With PBEsol, we obtain for Mn<sub>4</sub>BeSn<sub>7</sub> (Cm, monoclinic) (two solute atoms near each other) a density of electronic states g(E) within roughly 0.4 eV on either side of the Fermi level of 0.615 states/eV per atom, an electron spin polarization in an energy window around E<sub>F</sub> of -23.39 %, a net magnetic moment of the simulation cell (spin only) of 16.67 μB, a max. atomic spin moment m<sub>s</sub> of 2.292 μB and a binding energy E<sub>b</sub> of the defect pair (negative for attraction) of 0.019 eV.